{"formula": "titanium niobium antimonide (TiNbSb)", "sg": "P4/nmm", "case": "(001) surface plane, 17.6 Å film", "xc": "PBEsol", "E_surf [J m⁻²]": 2.94}
{"formula": "cadmium tin selenide (CdSn3Se4)", "sg": "R-3m", "case": "(10-10) surface plane, 6.0 Å film", "xc": "PET-OMAD-S (machine-learned potential)", "E_surf [J m⁻²]": 0.37}
{"formula": "Ba2InO3Cl", "sg": "P4/nmm", "case": "(100) surface plane, 6.3 Å film", "xc": "HSE06", "E_surf [J m⁻²]": 0.74}
{"formula": "Nb-Mo-Pt-Al compound NbMoPtAl5", "sg": "Pmm2", "xc": "r2SCAN", "lattice parameter along the a axis [angstrom]": 3.698, "lattice parameter b [angstrom]": 3.781, "lattice parameter c [angstrom]": 8.740, "calculated density [g/cm^3]": 7.050, "mean nearest-neighbour distance [angstrom]": 2.653, "mean interatomic distance between molybdenum and its 12 nearest neighbouring atoms [angstrom]": 2.785}
{"formula": "W-Ir-Rh compound WIrRh2", "sg": "Amm2", "xc": "HISS", "N(E) within ~0.4 eV of EF [states/eV per atom]": 0.452}
{"formula": "Si8SeS3", "sg": "Cm", "xc": "rev-vdW-DF2", "remark": "doubtful: it relaxed to a cell whose proportions differ from the given one's by over 8%", "computed band gap Eg [eV]": 0.00}
{"formula": "YRhZn", "sg": "P-62m", "xc": "r2SCAN+rVV10", "ΔHf [eV per atom]": -0.73}
{"formula": "Cd6Te5Se", "sg": "I222", "xc": "BEEF-vdW", "remark": "doubtful: it includes the strain energy of another functional's geometry", "energy relative to the composition-weighted average of CdTe and CdSe in their P3121 forms [meV atom⁻¹]": 5.248}
{"formula": "Ca2Zn3Ga4Si", "sg": "C222", "case": "Li substituting for Ga (site 2 of 3), 1 in 12", "xc": "r2SCAN", "N(E) within ~0.4 eV of EF [states/eV per atom]": 0.267}
{"formula": "rubidium silver sulfide (RbAgS3)", "sg": "C2/c", "case": "(001) surface plane, 10.5 Å film", "xc": "HISS", "computed lowest direct bandgap [eV]": 3.039}
{"formula": "Hf2Ru6C", "sg": "Fm-3m", "case": "neutral Ru-on-Hf antisite, 36-atom cell", "xc": "LDA", "N(E) within ~0.4 eV of EF [states/eV per atom]": 0.901}
{"formula": "potassium tin iodide (KSn2I5)", "sg": "Fmmm", "case": "substitutional indium on the tin site, 1 in 8", "xc": "HSE06", "remark": "doubtful: the cells may differ in a second way, such as a distortion that only some of them made, so their differences needn't come from the stated change", "computed widest DOS gap near the Fermi level EF [eV]": 1.531, "computed gap between the highest occupied and lowest unoccupied levels [eV]": 0.000}